Simulation summary

The (110) surface of MgAg2TeSe4 in Imma (5.6 Å film) was studied in r2SCAN (remark: doubtful: it includes the strain energy of another functional's geometry), where its surface energy equals 0.2 J/m². Within PBEsol, the Al$_{12}$Co(001) surface in No. 204 (3.7 Å film) is found to have a surface energy of 1.2 J/m². The (100) surface of SnTe3 in P4/nmm (8.8 Å film) was studied in r2SCAN, where its surface energy equals 0.2 J/m². The (101) surface of CaCoF4 in I41/a (9.4 Å film) was studied in r2SCAN+rVV10, where its surface energy equals 0.8 J/m². the Ni$_5$Ge(110) surface in No. 67 (4.0 Å film) was studied in r2SCAN, where its surface energy equals 1.8 J/m². Within r2SCAN, the SnTi$_2$(10-10) surface in No. 194 (12.2 Å film) is found to have a surface energy of 1.8 J/m². Within MS-PBEl, the FeHfP(100) surface in No. 62 (15.5 Å film) (remark: doubtful: it includes the strain energy of another functional's geometry) is found to have a surface energy of 2.5 J/m². the AlAuTi(11-20) surface in No. 194 (6.6 Å film) was studied in PET-OMAD-S (machine-learned potential), where its surface energy equals 1.7 J/m². Within r2SCAN, the (110) surface of Mg2Sc2MnS6 in C2/m (10.4 Å film) is found to have a surface energy of 0.8 J/m². Within HSE06, the Mo$_8$Ta$_3$(001) surface in No. 12 (11.9 Å film) (remark: doubtful: it includes the strain energy of another functional's geometry) is found to have a surface energy of 3.6 J/m². the InZn$_3$Ca$_2$(010) surface in No. 8 (6.8 Å film) was studied in optPBE-vdW (remark: doubtful: it includes the strain energy of another functional's geometry), where its surface energy equals 0.9 J/m². The (010) surface of Pd6AuZn2 in Fmmm (10.9 Å film) was studied in HSE06 (remark: doubtful: it includes the strain energy of another functional's geometry), where its surface energy equals 1.4 J/m².